Simulation summary

| Formula | Space group | Theory | Result |
|---|---|---|---|
| Ba3MnNb2O9 | P-3m1 | r2SCAN + SOC | magnetocrystalline anisotropy (MCA) 0.0080 meV per magnetic atom |
| BiTeBr/WSeS bilayer | - | r2SCAN+rVV10 with HSE06 band edges | conduction-band offset (BiTeBr minus WSeS) -1.653 eV |